DFT results

r2SCAN+rVV10 gives the (021) facet of InSb-IV (Cmcm, #63) a surface energy per unit area of 0.48 J m⁻².